tantalum(IV) sulfide (TaS2), 2D form by DFT-PBE => ⟨dNN⟩ 2.480 Å, out-of-plane distance between the outermost atoms 3.067 Å, a 3.379 Å, lattice parameter b 5.848 Å, mean Ta-site bond distance (CN = 8) 2.705 Å